[Boltzmann equation in r²SCAN] ZnNaAs (space group P4/nmm): avg. lattice thermal conductivity (LTC) at 300 K with the r2SCAN meta-GGA = 2.64 W/(m K)